Calculated properties

two-atom system of uncharged Pd and Cs in free space, classical trajectories on the repulsive branch of the lowest potential curve found, at the stated c.m. energy; scalar-relativistic MP2 (remark: not checked against measurements; less sure, as one determinant describes the pair poorly); MTCS at 1000 eV 2.04 Å²; MTCS at 3000 eV 1.10 Å²
two-atom system of uncharged C and Bi in free space, classical trajectories on the repulsive branch of the lowest potential curve found, at the stated c.m. energy; scalar-relativistic Hartree-Fock (remark: not checked against measurements); MTCS at 100 eV 3.21 Å²; MTCS at 300 eV 1.84 Å²; MTCS at 1000 eV 0.903 Å²; MTCS at 3000 eV 0.416 Å²
two-atom system of uncharged F and Hg in free space, classical trajectories on the repulsive branch of the lowest potential curve found, at the stated c.m. energy; scalar-relativistic LDA (remark: not checked against measurements); MTCS at 100 eV 3.32 Å²; MTCS at 300 eV 2.03 Å²; MTCS at 1000 eV 1.06 Å²; MTCS at 3000 eV 0.518 Å²
two-atom system of uncharged Co and Pt in free space, classical trajectories on the repulsive branch of the lowest potential curve found, at the stated c.m. energy; scalar-relativistic r²SCAN (remark: not checked against measurements); MTCS at 100 eV 4.17 Å²; MTCS at 300 eV 2.73 Å²; MTCS at 1000 eV 1.59 Å²; MTCS at 3000 eV 0.897 Å²
an isolated pair of neutral Ge and Mo atoms, lowest electronic state found, classical scattering by the repulsive part of the potential, by centre-of-mass energy; scalar-relativistic CCSD(T) (remark: not checked against measurements); MTCS at 100 eV 4.38 Å²; MTCS at 300 eV 2.71 Å²; MTCS at 1000 eV 1.46 Å²
two-atom system of uncharged Cl and Mo in free space, classical trajectories on the repulsive branch of the lowest potential curve found, at the stated c.m. energy; scalar-relativistic ωB97M-V (remark: not checked against measurements); MTCS at 100 eV 3.93 Å²; MTCS at 300 eV 2.40 Å²; MTCS at 1000 eV 1.22 Å²; MTCS at 3000 eV 0.587 Å²
two-atom system of uncharged Sc and Br in free space, classical trajectories on the repulsive branch of the lowest potential curve found, at the stated c.m. energy; scalar-relativistic MP2 (remark: not checked against measurements; less sure, as one determinant describes the pair poorly); MTCS at 100 eV 4.14 Å²; MTCS at 300 eV 2.45 Å²; MTCS at 1000 eV 1.20 Å²; MTCS at 3000 eV 0.587 Å²
two-atom system of uncharged Ir and Pt in free space, classical trajectories on the repulsive branch of the lowest potential curve found, at the stated c.m. energy; scalar-relativistic r²SCAN (remark: not checked against measurements); MTCS at 100 eV 5.40 Å²; MTCS at 300 eV 3.70 Å²; MTCS at 1000 eV 2.25 Å²; MTCS at 3000 eV 1.33 Å²
an isolated pair of neutral Li and Na atoms, lowest electronic state found, classical scattering by the repulsive part of the potential, by centre-of-mass energy; scalar-relativistic r²SCAN (remark: not checked against measurements); MTCS at 100 eV 1.23 Å²; MTCS at 300 eV 0.535 Å²; MTCS at 1000 eV 0.167 Å²; MTCS at 3000 eV 0.0506 Å²
two-atom system of uncharged Kr and Ta in free space, classical trajectories on the repulsive branch of the lowest potential curve found, at the stated c.m. energy; scalar-relativistic PBE0 (remark: not checked against measurements); MTCS at 100 eV 5.11 Å²; MTCS at 300 eV 3.21 Å²; MTCS at 1000 eV 1.78 Å²; MTCS at 3000 eV 0.989 Å²
two-atom system of uncharged N and Mo in free space, classical trajectories on the repulsive branch of the lowest potential curve found, at the stated c.m. energy; scalar-relativistic CCSD(T) (remark: not checked against measurements); MTCS at 100 eV 2.44 Å²; MTCS at 300 eV 1.52 Å²; MTCS at 1000 eV 0.742 Å²
an isolated pair of neutral Kr and In atoms, lowest electronic state found, classical scattering by the repulsive part of the potential, by centre-of-mass energy; scalar-relativistic ωB97M-V (remark: not checked against measurements); MTCS at 100 eV 5.11 Å²; MTCS at 300 eV 3.16 Å²; MTCS at 1000 eV 1.77 Å²; MTCS at 3000 eV 0.920 Å²
two-atom system of uncharged Pd and Cd in free space, classical trajectories on the repulsive branch of the lowest potential curve found, at the stated c.m. energy; scalar-relativistic CCSD(T) (remark: not checked against measurements); MTCS at 100 eV 5.28 Å²; MTCS at 300 eV 3.38 Å²
two-atom system of uncharged Ni and La in free space, classical trajectories on the repulsive branch of the lowest potential curve found, at the stated c.m. energy; scalar-relativistic CCSD(T) (remark: not checked against measurements; less sure, as one determinant describes the pair poorly); MTCS at 100 eV 4.09 Å²; MTCS at 300 eV 2.70 Å²; MTCS at 1000 eV 1.56 Å²; MTCS at 3000 eV 0.831 Å²
two-atom system of uncharged H and Ga in free space, classical trajectories on the repulsive branch of the lowest potential curve found, at the stated c.m. energy; scalar-relativistic ωB97M-V (remark: not checked against measurements); MTCS at 100 eV 0.807 Å²; MTCS at 300 eV 0.359 Å²; MTCS at 1000 eV 0.130 Å²; MTCS at 3000 eV 0.0403 Å²
two-atom system of uncharged Cu and Sb in free space, classical trajectories on the repulsive branch of the lowest potential curve found, at the stated c.m. energy; scalar-relativistic r²SCAN (remark: not checked against measurements); MTCS at 100 eV 4.35 Å²; MTCS at 300 eV 2.82 Å²; MTCS at 1000 eV 1.54 Å²; MTCS at 3000 eV 0.817 Å²
an isolated pair of neutral S and Zr atoms, lowest electronic state found, classical scattering by the repulsive part of the potential, by centre-of-mass energy; scalar-relativistic Hartree-Fock (remark: not checked against measurements); MTCS at 100 eV 4.05 Å²; MTCS at 300 eV 2.42 Å²; MTCS at 1000 eV 1.16 Å²; MTCS at 3000 eV 0.557 Å²
two-atom system of uncharged Al and Ga in free space, classical trajectories on the repulsive branch of the lowest potential curve found, at the stated c.m. energy; scalar-relativistic ωB97M-V (remark: not checked against measurements); MTCS at 100 eV 3.04 Å²; MTCS at 300 eV 1.78 Å²; MTCS at 1000 eV 0.884 Å²; MTCS at 3000 eV 0.407 Å²
two-atom system of uncharged Sr and W in free space, classical trajectories on the repulsive branch of the lowest potential curve found, at the stated c.m. energy; scalar-relativistic CCSD(T) (remark: not checked against measurements; less sure, as one determinant describes the pair poorly); MTCS at 100 eV 5.05 Å²; MTCS at 300 eV 3.26 Å²; MTCS at 1000 eV 1.85 Å²
an isolated pair of neutral Mn atoms, lowest electronic state found, classical scattering by the repulsive part of the potential, by centre-of-mass energy; scalar-relativistic LDA (remark: not checked against measurements); MTCS at 100 eV 2.79 Å²; MTCS at 300 eV 1.78 Å²; MTCS at 1000 eV 0.992 Å²; MTCS at 3000 eV 0.519 Å²
an isolated pair of neutral Li and Ga atoms, lowest electronic state found, classical scattering by the repulsive part of the potential, by centre-of-mass energy; scalar-relativistic Hartree-Fock (remark: not checked against measurements); MTCS at 100 eV 1.64 Å²; MTCS at 300 eV 0.828 Å²; MTCS at 1000 eV 0.324 Å²; MTCS at 3000 eV 0.124 Å²
two-atom system of uncharged Al and Pd in free space, classical trajectories on the repulsive branch of the lowest potential curve found, at the stated c.m. energy; scalar-relativistic ωB97M-V (remark: not checked against measurements); MTCS at 100 eV 3.60 Å²; MTCS at 300 eV 2.21 Å²; MTCS at 1000 eV 1.10 Å²; MTCS at 3000 eV 0.529 Å²
an isolated pair of neutral Ar and K atoms, lowest electronic state found, classical scattering by the repulsive part of the potential, by centre-of-mass energy; scalar-relativistic r²SCAN (remark: not checked against measurements); MTCS at 100 eV 3.79 Å²; MTCS at 300 eV 2.07 Å²; MTCS at 1000 eV 0.917 Å²; MTCS at 3000 eV 0.395 Å²
two-atom system of uncharged P and Ir in free space, classical trajectories on the repulsive branch of the lowest potential curve found, at the stated c.m. energy; scalar-relativistic LDA (remark: not checked against measurements); MTCS at 100 eV 3.85 Å²; MTCS at 300 eV 2.48 Å²; MTCS at 1000 eV 1.33 Å²; MTCS at 3000 eV 0.679 Å²